Relaxed structures from a DFT study of CH2NHC adsorbed on Co/Si-terminated CoSi2(110)

They can include metastable forms and reference structures, such as a clean host or a free molecule. Learned potentials proposed many of the starting structures, and made any amorphous part.

A slab (C2Co30H3NSi60), relaxed in rev-vdW-DF2 with the first 54 atoms held:
96
Lattice="11.3475 0 0 -3.7825 10.6985 0 0 0 22.5" pbc="T T F"
Co 0 0 6
Si 6.935 0.446 6
Si 9.456 1.337 6
Co 5.043 1.783 6
Si 0.63 2.229 6
Si 3.152 3.12 6
Co -1.261 3.566 6
Si 5.674 4.012 6
Si 8.195 4.904 6
Co 3.783 5.349 6
Si -0.63 5.795 6
Si 1.891 6.687 6
Co -2.522 7.132 6
Si 4.413 7.578 6
Si 6.935 8.47 6
Co 2.522 8.915 6
Si -1.891 9.361 6
Si 0.63 10.253 6
Si 1.261 0.446 7.891
Co 8.195 0.892 7.891
Si 3.783 1.337 7.891
Si 6.304 2.229 7.891
Co 1.891 2.675 7.891
Si 8.826 3.12 7.891
Si 0 4.012 7.891
Co 6.935 4.458 7.891
Si 2.522 4.904 7.891
Si 5.043 5.795 7.891
Co 0.63 6.241 7.891
Si 7.565 6.687 7.891
Si -1.261 7.578 7.891
Co 5.674 8.024 7.891
Si 1.261 8.47 7.891
Si 3.782 9.361 7.891
Co -0.63 9.807 7.891
Si 6.304 10.253 7.891
Co 0 0 9.783
Si 6.935 0.446 9.783
Si 9.456 1.337 9.783
Co 5.043 1.783 9.783
Si 0.63 2.229 9.783
Si 3.152 3.12 9.783
Co -1.261 3.566 9.783
Si 5.674 4.012 9.783
Si 8.195 4.904 9.783
Co 3.783 5.349 9.783
Si -0.63 5.795 9.783
Si 1.891 6.687 9.783
Co -2.522 7.132 9.783
Si 4.413 7.578 9.783
Si 6.935 8.47 9.783
Co 2.522 8.915 9.783
Si -1.891 9.361 9.783
Si 0.63 10.253 9.783
Co 8.206 0.915 11.618
Co 6.908 4.44 11.588
Co 0.662 6.258 11.614
Co 5.695 8 11.616
Si 6.274 10.237 11.64
Si 1.25 0.444 11.69
Si 3.767 1.339 11.684
Si 6.298 2.216 11.688
Co 1.849 2.672 11.733
Si 8.816 3.143 11.691
Si -0.02 4.069 11.667
Si 2.539 4.919 11.698
Si 5.036 5.792 11.695
Si 7.566 6.648 11.679
Si -1.245 7.544 11.695
Si 1.3 8.469 11.701
Si 3.816 9.371 11.686
Co -0.66 9.786 11.765
Si 0.8 10.293 13.394
Si 9.454 1.432 13.539
Si 3.241 3.169 13.47
Si 1.901 6.713 13.546
Co 8.888 6.857 13.522
Co 7.533 10.644 13.519
Si 7.04 0.491 13.581
Co 5.07 1.79 13.555
Si 0.519 2.38 13.645
Co -1.328 3.764 13.558
Si 5.685 4.034 13.564
Si 7.948 4.771 13.632
Co 3.798 5.396 13.564
Si 4.547 7.615 13.574
Si 6.993 8.381 13.561
Co 2.616 8.93 13.563
Si -0.394 5.883 13.655
Si -1.961 9.157 13.652
C 1.022 0.922 14.677
N 1.976 0.479 15.464
C -1.534 9.733 15.482
H -0.509 9.546 15.833
H 2.641 1.119 15.914
H -2.244 9.223 16.156

A slab (C2Co30H3NSi60), relaxed in rev-vdW-DF2 with the first 54 atoms held:
96
Lattice="11.3475 0 0 -3.7825 10.6985 0 0 0 22.5" pbc="T T F"
Co 0 0 6
Si 6.935 0.446 6
Si 9.456 1.337 6
Co 5.043 1.783 6
Si 0.63 2.229 6
Si 3.152 3.12 6
Co -1.261 3.566 6
Si 5.674 4.012 6
Si 8.195 4.904 6
Co 3.783 5.349 6
Si -0.63 5.795 6
Si 1.891 6.687 6
Co -2.522 7.132 6
Si 4.413 7.578 6
Si 6.935 8.47 6
Co 2.522 8.915 6
Si -1.891 9.361 6
Si 0.63 10.253 6
Si 1.261 0.446 7.891
Co 8.195 0.892 7.891
Si 3.783 1.337 7.891
Si 6.304 2.229 7.891
Co 1.891 2.675 7.891
Si 8.826 3.12 7.891
Si 0 4.012 7.891
Co 6.935 4.458 7.891
Si 2.522 4.904 7.891
Si 5.043 5.795 7.891
Co 0.63 6.241 7.891
Si 7.565 6.687 7.891
Si -1.261 7.578 7.891
Co 5.674 8.024 7.891
Si 1.261 8.47 7.891
Si 3.782 9.361 7.891
Co -0.63 9.807 7.891
Si 6.304 10.253 7.891
Co 0 0 9.783
Si 6.935 0.446 9.783
Si 9.456 1.337 9.783
Co 5.043 1.783 9.783
Si 0.63 2.229 9.783
Si 3.152 3.12 9.783
Co -1.261 3.566 9.783
Si 5.674 4.012 9.783
Si 8.195 4.904 9.783
Co 3.783 5.349 9.783
Si -0.63 5.795 9.783
Si 1.891 6.687 9.783
Co -2.522 7.132 9.783
Si 4.413 7.578 9.783
Si 6.935 8.47 9.783
Co 2.522 8.915 9.783
Si -1.891 9.361 9.783
Si 0.63 10.253 9.783
Si 1.265 0.499 11.65
Co 8.164 0.886 11.636
Co 6.919 4.46 11.618
Co 0.604 6.239 11.604
Co 5.741 8.012 11.61
Si 3.79 1.341 11.704
Si 6.309 2.239 11.661
Co 1.907 2.712 11.662
Si 8.819 3.12 11.694
Si -0.029 4.002 11.693
Si 2.525 4.943 11.705
Si 5.044 5.814 11.685
Si 7.62 6.67 11.739
Si -1.276 7.564 11.701
Si 1.28 8.444 11.73
Si 3.835 9.332 11.661
Si 6.285 10.257 11.657
Co -0.613 9.805 11.769
Co 11.285 0.02 13.483
Si 9.41 1.345 13.536
Co 5.113 1.824 13.506
Si 0.582 2.221 13.495
Si 3.235 3.196 13.516
Si 8.111 4.855 13.545
Co 2.715 8.704 13.513
Si -2.038 9.42 13.471
Si 6.953 0.328 13.573
Co 10.046 3.572 13.584
Si 5.653 4.093 13.562
Co 3.773 5.511 13.566
Si -0.532 5.726 13.551
Si 1.742 6.6 13.6
Si 6.974 8.434 13.596
Si 0.805 10.222 13.614
Co -2.416 7.006 13.699
Si 4.718 7.617 13.653
C -1.426 8.205 14.724
N -0.407 8.471 15.506
C 0.244 9.787 15.46
H -0.463 10.556 15.811
H 0.079 7.72 16.009
H 1.126 9.792 16.116

A slab (C2Co30H3NSi60), relaxed in rev-vdW-DF2 with the first 54 atoms held:
96
Lattice="11.3475 0 0 -3.7825 10.6985 0 0 0 22.5" pbc="T T F"
Co 0 0 6
Si 6.935 0.446 6
Si 9.456 1.337 6
Co 5.043 1.783 6
Si 0.63 2.229 6
Si 3.152 3.12 6
Co -1.261 3.566 6
Si 5.674 4.012 6
Si 8.195 4.904 6
Co 3.783 5.349 6
Si -0.63 5.795 6
Si 1.891 6.687 6
Co -2.522 7.132 6
Si 4.413 7.578 6
Si 6.935 8.47 6
Co 2.522 8.915 6
Si -1.891 9.361 6
Si 0.63 10.253 6
Si 1.261 0.446 7.891
Co 8.195 0.892 7.891
Si 3.783 1.337 7.891
Si 6.304 2.229 7.891
Co 1.891 2.675 7.891
Si 8.826 3.12 7.891
Si 0 4.012 7.891
Co 6.935 4.458 7.891
Si 2.522 4.904 7.891
Si 5.043 5.795 7.891
Co 0.63 6.241 7.891
Si 7.565 6.687 7.891
Si -1.261 7.578 7.891
Co 5.674 8.024 7.891
Si 1.261 8.47 7.891
Si 3.782 9.361 7.891
Co -0.63 9.807 7.891
Si 6.304 10.253 7.891
Co 0 0 9.783
Si 6.935 0.446 9.783
Si 9.456 1.337 9.783
Co 5.043 1.783 9.783
Si 0.63 2.229 9.783
Si 3.152 3.12 9.783
Co -1.261 3.566 9.783
Si 5.674 4.012 9.783
Si 8.195 4.904 9.783
Co 3.783 5.349 9.783
Si -0.63 5.795 9.783
Si 1.891 6.687 9.783
Co -2.522 7.132 9.783
Si 4.413 7.578 9.783
Si 6.935 8.47 9.783
Co 2.522 8.915 9.783
Si -1.891 9.361 9.783
Si 0.63 10.253 9.783
Co 8.197 0.885 11.624
Si 6.345 2.243 11.628
Co 6.926 4.468 11.604
Co 0.637 6.251 11.628
Co 5.681 8.014 11.602
Si 1.217 0.434 11.713
Si 3.832 1.337 11.71
Si 8.822 3.119 11.681
Si -0.008 4.038 11.676
Si 2.527 4.921 11.693
Si 5.033 5.802 11.692
Si 7.562 6.683 11.674
Si -1.252 7.573 11.697
Si 1.267 8.484 11.728
Si 3.793 9.359 11.691
Co -0.633 9.835 11.684
Si 6.297 10.236 11.696
Co 1.885 2.657 11.76
Si 3.33 3.194 13.43
Co 5.204 1.875 13.499
Si 0.525 2.172 13.532
Co 10.066 3.57 13.533
Si 8.143 4.856 13.543
Si -0.613 5.791 13.545
Si 1.856 6.687 13.542
Co 8.796 7.047 13.523
Si -2.034 9.236 13.47
Si 7.012 0.442 13.621
Si 9.388 1.351 13.567
Si 5.741 4.106 13.586
Co 3.791 5.416 13.572
Si 4.509 7.62 13.564
Si 6.872 8.387 13.591
Co 2.593 8.892 13.556
Si 0.779 10.313 13.564
Co 7.451 10.621 13.591
C -0.872 10.269 14.505
N 2.442 0.647 15.133
C 1.049 1.064 15.126
H 0.392 0.137 15.319
H 3.117 1.39 15.378
H 0.824 1.69 16.004

A slab (C2Co30H3NSi60), relaxed in rev-vdW-DF2 with the first 54 atoms held:
96
Lattice="11.3475 0 0 -3.7825 10.6985 0 0 0 22.5" pbc="T T F"
Co 0 0 6
Si 6.935 0.446 6
Si 9.456 1.337 6
Co 5.043 1.783 6
Si 0.63 2.229 6
Si 3.152 3.12 6
Co -1.261 3.566 6
Si 5.674 4.012 6
Si 8.195 4.904 6
Co 3.783 5.349 6
Si -0.63 5.795 6
Si 1.891 6.687 6
Co -2.522 7.132 6
Si 4.413 7.578 6
Si 6.935 8.47 6
Co 2.522 8.915 6
Si -1.891 9.361 6
Si 0.63 10.253 6
Si 1.261 0.446 7.891
Co 8.195 0.892 7.891
Si 3.783 1.337 7.891
Si 6.304 2.229 7.891
Co 1.891 2.675 7.891
Si 8.826 3.12 7.891
Si 0 4.012 7.891
Co 6.935 4.458 7.891
Si 2.522 4.904 7.891
Si 5.043 5.795 7.891
Co 0.63 6.241 7.891
Si 7.565 6.687 7.891
Si -1.261 7.578 7.891
Co 5.674 8.024 7.891
Si 1.261 8.47 7.891
Si 3.782 9.361 7.891
Co -0.63 9.807 7.891
Si 6.304 10.253 7.891
Co 0 0 9.783
Si 6.935 0.446 9.783
Si 9.456 1.337 9.783
Co 5.043 1.783 9.783
Si 0.63 2.229 9.783
Si 3.152 3.12 9.783
Co -1.261 3.566 9.783
Si 5.674 4.012 9.783
Si 8.195 4.904 9.783
Co 3.783 5.349 9.783
Si -0.63 5.795 9.783
Si 1.891 6.687 9.783
Co -2.522 7.132 9.783
Si 4.413 7.578 9.783
Si 6.935 8.47 9.783
Co 2.522 8.915 9.783
Si -1.891 9.361 9.783
Si 0.63 10.253 9.783
Co 8.188 0.907 11.608
Co 1.9 2.676 11.633
Si 0.012 3.965 11.647
Co 6.934 4.468 11.609
Si 3.825 9.372 11.64
Si 1.245 0.468 11.663
Si 3.796 1.369 11.69
Si 6.296 2.249 11.69
Si 8.82 3.125 11.677
Si 2.534 4.904 11.712
Si 5.041 5.801 11.691
Co 0.646 6.25 11.728
Si 7.6 6.677 11.715
Si -1.266 7.607 11.666
Co 5.705 8.019 11.688
Si 1.28 8.471 11.722
Co -0.647 9.811 11.705
Si 6.307 10.261 11.685
Si -0.734 5.638 13.327
Si 0.755 10.365 13.418
Si 9.441 1.286 13.524
Si 0.632 2.229 13.532
Si 3.105 3.131 13.544
Co 10.067 3.513 13.535
Si 7.031 8.448 13.53
Co 2.621 9.027 13.49
Co -3.782 10.694 13.543
Si 6.984 0.544 13.564
Co 5.06 1.874 13.577
Si 5.744 4.078 13.553
Si 8.14 4.859 13.562
Co 3.808 5.334 13.557
Si 4.381 7.567 13.565
Si 1.914 6.736 13.662
Co -2.394 7.047 13.652
Si -1.871 9.481 13.674
C -1.203 8.028 14.681
N -0.041 7.973 15.309
C 0.902 6.851 15.39
H 0.424 8.877 15.493
H 0.369 5.92 15.642
H 1.623 7.063 16.194
